Computed values

r2SCAN+rVV10 gives one HF molecule on free-standing graphene with a ten-atom hole (two fused rings) whose 8 rim atoms each carry one H (in its physisorption well) a centre-of-mass distance to the sheet's mid-plane of 1.25 angstrom, a lateral dist. from CoM to defect center of 0.72 angstrom, an angle between the line from the molecule's F to its H and the normal that points away from the sheet of 95 degrees, a Bader charge of the molecule of -0.03 e, a d_min(H_mol–C_sheet) of 2.29 angstrom and a shortest distance from the molecule's H to the sheet's H of 2.01 Å.